Simulation summary

PbPmInBr6 (P-31c)
functional: r²SCAN+rVV10
shortest Pm–Br distance: 2.88 Å
shortest Pb–Br distance: 3.02 Å
shortest In–Br distance: 3.24 Å